{"formula": "BaMg9Zn2", "sg": "I41/amd, No. 141", "xc": "DFT-r2SCAN", "Vzz at the Ba nucleus [×10²¹ V/m²]": -2.37, "Ba quadrupolar asymmetry parameter ηQ": 0.00, "Ba quadrupolar coupling magnitude [MHz]": 13.5, "highest Ba NQR frequency [MHz]": 6.75, "Vzz at the Zn nucleus [×10²¹ V/m²]": -2.20, "Zn quadrupolar asymmetry parameter ηQ": 0.89}
{"formula": "Ba7CuFe6F34", "sg": "C2/m", "xc": "DFT-HSE06", "calculated lowest direct bandgap [eV]": 4.52}
{"formula": "La3Rh3Ga2", "sg": "Cmcm", "xc": "DFT-r2SCAN", "La 5d partial density of states at the Fermi level per eV per La atom": 0.52, "La 4f partial density of states at the Fermi level per eV per La atom": 0.063, "Rh 4d partial density of states at the Fermi level per eV per Rh atom": 0.28, "Ga 4s partial density of states at the Fermi level per eV per Ga atom": 0.042, "Ga 4p partial density of states at the Fermi level per eV per Ga atom": 0.28}
{"formula": "CsBiCdI6", "sg": "P312, No. 149", "xc": "r2SCAN+rVV10", "Bader volume averaged over Cs sites [Å³]": 41.0, "Bader volume averaged over Bi sites [Å³]": 24.5, "Bader volume averaged over Cd sites [Å³]": 18.7, "Bader volume averaged over I sites [Å³]": 52.4}
{"formula": "SrRh5As2", "sg": "Immm", "xc": "DFT-r2SCAN", "DOS at EF [per eV per atom]": 0.51}
{"formula": "Ca8Ag2Ga", "sg": "C2/m, No. 12", "xc": "DFT-r2SCAN", "Ag 4d electron count per atom (filled states)": 9.9, "centre of gravity of the occupied Ag 4d states with respect to the Fermi energy [eV]": -4.91, "Ga 4s electron count per atom (filled states)": 1.7, "centre of gravity of the occupied Ga 4s states with respect to the Fermi energy [eV]": -5.74, "Ga 4p electron count per atom (filled states)": 3.8, "centre of gravity of the occupied Ga 4p states with respect to the Fermi energy [eV]": -1.15}
{"formula": "Co3Ge", "sg": "Pm-3m, No. 221", "xc": "DFT-r2SCAN", "DOS at EF [per eV per atom]": 0.69}
{"formula": "CsSbH2Br8", "sg": "P-1", "xc": "r2SCAN+rVV10", "[1−10]-direction electron mass [m₀]": 0.82, "me* at 13° from [11−1] [m₀]": 16, "electron effective mass at 19° from the c axis [m₀]": 43}
{"formula": "K4VF6", "sg": "R-3c, No. 167", "xc": "r2SCAN+U shifted to the HSE06 gap", "refractive index for 589 nm light polarised normal to the c axis": 1.45, "n (E ∥ c, λ = 589 nm)": 1.46}
{"formula": "K2RhCl2F4", "sg": "I4/mmm, No. 139", "xc": "DFT-r2SCAN", "effective hole mass parallel to the ab plane [m₀]": 3.6, "m*h,∥c [m₀]": 2.3}
{"formula": "HfAgAu2", "sg": "Fm-3m, No. 225", "xc": "DFT-r2SCAN", "Hf 5d partial density of states at the Fermi level per eV per Hf atom": 1.30, "Ag 4d partial density of states at the Fermi level per eV per Ag atom": 0.054, "Au 5d partial density of states at the Fermi level per eV per Au atom": 0.11}
{"formula": "LiMn2(P2O7)2", "sg": "P1, No. 1", "xc": "r2SCAN+U", "Vzz at the Li nucleus [×10²¹ V/m²]": -0.22, "Li quadrupolar asymmetry parameter ηQ": 0.93, "Li quadrupolar coupling magnitude [MHz]": 0.212, "highest Li NQR frequency [MHz]": 0.120}
{"formula": "SnBiAsS", "sg": "Pmm2, No. 25", "xc": "r2SCAN+rVV10", "first-neighbor distance r(Sn–S) [Å]": 2.72, "first-neighbor distance r(Bi–As) [Å]": 2.77}
{"formula": "C11H14Ag2I3NS2", "sg": "P-1", "xc": "r2SCAN+rVV10", "ΔHf [eV/atom]": -0.1}
{"formula": "AuAsO3", "sg": "C2/m, No. 12", "xc": "DFT-r2SCAN", "C_abs/V of a small sphere in water (400–700 nm) [μm²/μm³]": 0.85, "C_abs/V of a small sphere in water (700–1350 nm) [μm²/μm³]": 0.87}
{"formula": "Ag2GaSnSe4", "sg": "I-4, No. 82", "xc": "r2SCAN+rVV10", "first-neighbor distance r(Ga–Se) [Å]": 2.42, "first-neighbor distance r(Ag–Se) [Å]": 2.62, "first-neighbor distance r(Sn–Se) [Å]": 2.72}
{"formula": "Sc2MgHf", "sg": "P4/mmm", "xc": "DFT-r2SCAN", "DOS at EF [per eV per atom]": 0.88}
{"formula": "holmium pentaphosphide", "sg": "P21/m, No. 11", "xc": "GW (G0W0 from r2SCAN)", "remark": "4f levels left out", "calculated band gap [eV]": 0.7}
{"formula": "Li2Fe3SbO8", "sg": "P63mc", "xc": "DFT-HSE06", "maximum magnitude of the atomic-sphere moment μ(Fe) [Bohr magnetons]": 4.00, "maximum magnitude of the atomic-sphere moment μ(O) [Bohr magnetons]": 0.35}
{"formula": "SrCaAg2I6", "sg": "R-3", "xc": "r2SCAN+rVV10", "Vzz at the Ca nucleus [×10²¹ V/m²]": 0.107, "Ca quadrupolar asymmetry parameter ηQ": 0.00, "Ca quadrupolar coupling magnitude [MHz]": 0.106, "highest Ca NQR frequency [MHz]": 0.023, "Vzz at the I nucleus [×10²¹ V/m²]": -21.6, "I quadrupolar asymmetry parameter ηQ": 0.78}
{"formula": "Tm3Cu4Sn4", "sg": "C2/m, No. 12", "xc": "DFT-r2SCAN", "product of resistivity and electron mean free path along the least favourable axis [×10⁻¹⁶ Ω m²]": 48.1}
{"formula": "Zn3V9O16", "sg": "C2, No. 5", "xc": "r2SCAN+U", "Zn 3d electron count per atom (filled states)": 9.9, "band center ε_3d − E_VBM of occupied Zn states [eV]": -6.50, "V 3d electron count per atom (filled states)": 3.2, "band center ε_3d − E_VBM of occupied V states [eV]": -2.72, "O 2p electron count per atom (filled states)": 5.1, "band center ε_2p − E_VBM of occupied O states [eV]": -5.12}
{"formula": "Ba2Sr3InAl5", "sg": "P-6m2, No. 187", "xc": "DFT-r2SCAN", "reflectance at a wavelength of 450 nm [%]": 48, "reflectance at a wavelength of 550 nm [%]": 50, "reflectance at a wavelength of 633 nm [%]": 49, "reflectance at a wavelength of 650 nm [%]": 50}
{"formula": "SrPdCuIn", "sg": "R3m, No. 160", "xc": "DFT-r2SCAN", "ΔHf [eV/atom]": -0.5}
{"formula": "RbAuSe", "sg": "Pmma, No. 51", "xc": "r2SCAN+rVV10", "Bader partial charge averaged over Rb sites [e]": 0.81, "Bader partial charge averaged over Au sites [e]": -0.15, "Bader partial charge averaged over Se sites [e]": -0.65}
{"formula": "SrIrPdSn2", "sg": "P4/nmm, No. 129", "xc": "DFT-r2SCAN", "cell volume per atom [Å3/atom]": 23}
{"formula": "SbPoBr", "sg": "P3m1, No. 156", "xc": "DFT-HSE06", "calculated band gap [eV]": 0.7}
{"formula": "BaLaAgSe3", "sg": "Cmcm, No. 63", "xc": "r2SCAN+rVV10", "energy separation between the two highest valence bands [eV]": 0.00}
{"formula": "La3IrAg2", "sg": "Cmmm, No. 65", "xc": "DFT-r2SCAN", "Drude plasma frequency [eV]": 3.34, "rms band velocity at the Fermi level [×10⁵ m/s]": 3.56, "ρλ [×10⁻¹⁶ Ω m²]": 17.1, "smallest intraband plasma frequency [eV]": 2.93, "maximum plasma frequency [eV]": 3.95, "ρ × λ (best axis) [×10⁻¹⁶ Ω m²]": 12.3}
{"formula": "kambaldaite (NaNi4(CO3)3(OH)3·3H2O)", "xc": "r2SCAN+U+rVV10", "Bader partial charge averaged over Na sites [e]": 0.89, "Bader partial charge averaged over Ni sites [e]": 1.38, "Bader partial charge averaged over H sites [e]": 0.61, "Bader partial charge averaged over C sites [e]": 2.36, "Bader partial charge averaged over O sites [e]": -1.27}
{"formula": "Sr", "sg": "P63/mmc", "xc": "DFT-r2SCAN", "product of resistivity and electron mean free path along the least favourable axis [×10⁻¹⁶ Ω m²]": 43.9, "degree of transport spin polarisation [%]": 43}
{"formula": "LuHSe", "sg": "P-6m2, No. 187", "xc": "r2SCAN shifted to the HSE06 gap", "calculated absorption onset energy minus bandgap [eV]": 0.55, "energy at which direct absorption first reaches 10 per micrometre [eV]": 3.81, "coefficient of direct absorption for 589 nm light [per μm]": 0.00, "ideal solar conversion efficiency of a 0.5 micron thick PV cell without phonon-assisted absorption [%]": 6.3}